First-principles data

Compound  Space group  Theory  Result
AlBiPb2S5  Cmc21  r2SCAN  mean atoms-in-molecules (AIM) charge on Pb 1.12 e; mean atoms-in-molecules (AIM) charge on Bi 1.35 e; mean atoms-in-molecules (AIM) charge on Al 2.33 e; mean atoms-in-molecules (AIM) charge on S -1.19 e
Y3BSe6  Cmc21  r2SCAN+SOC  spin splitting of the valence band 0.00 meV; valence-band spin-splitting strength α_v 0.06 eV Å; magnitude of the conduction-band spin splitting 0.00 meV
NiPt  P-6m2  r2SCAN  d_NN(Ni–Pt) 2.61 Å
C7H6N4Zn  C2/c  r2SCAN+rVV10  electron occupation of the 3d subshell per zinc atom 9.9; centre of gravity of the occupied Zn 3d states with respect to the top of the valence band -5.12 eV; electron occupation of the 2p subshell per carbon atom 2.8; centre of gravity of the occupied C 2p states with respect to the top of the valence band -4.63 eV; electron occupation of the 2p subshell per nitrogen atom 3.5; centre of gravity of the occupied N 2p states with respect to the top of the valence band -4.28 eV
GaBa3Ge3  Imm2  r2SCAN  maximum ρλ over the transport axes 296 ×10⁻¹⁶ Ω m²
AlInPt2Mg4  P-6m2  r2SCAN  unscreened Drude ħω_p 5.44 eV; minimum unscreened plasma energy over polarizations 3.59 eV; first (lowest) plasmon energy 13.88 eV; solar absorptance of an opaque sample 40 %; luminous transmittance T_lum for a 10 nm thin film 25 %; width of the photon-energy range with hyperbolic dispersion 0.21 eV
ScBi2Li3S6  C2/m  HSE06  calculated direct band gap 2.79 eV; calculated energy gap including spin-orbit interaction 1.81 eV; calculated minimum direct band gap with spin-orbit coupling 2.24 eV
PdAcKO3  C2/m  r2SCAN  mean atoms-in-molecules (AIM) charge on K 0.82 e; mean atoms-in-molecules (AIM) charge on Pd 0.74 e; mean atoms-in-molecules (AIM) charge on Ac 2.21 e; mean atoms-in-molecules (AIM) charge on O -1.26 e